DFT results

formula & case & functional & fluorine–carbon separation in the transition state for the bond that breaks [Å] & lower bound on the wavenumber of the unstable (imaginary) mode at the TS [cm⁻¹] \\
\hline
clean InAs(110) & etch step CHF3(g) → CHF2 (on 1 As) + F (on 1 In) (CHF3 breaking its C-F bond), simulation cell of 1.57 nm² & r2SCAN+rVV10 & 1.95 & 550 \\